| compound | space group | method | remark | largest site-resolved magnetic moment [μ_B] | spontaneous magnetization [T] | abs(P(EF)) [%] | energy of the lowest non-ferromagnetic order relative to the ferromagnetic state [meV per magnetic atom] |
|---|---|---|---|---|---|---|---|
| ReMnGe2 | P21 | r2SCAN meta-GGA | the magnetic order is undecided | 3.43 | 0.00 | 0.00 | -5 |
| Cr3SnN | P-4m2 | r2SCAN meta-GGA | the magnetic order is undecided | 2.69 | 0.00 | 0.00 | -129 |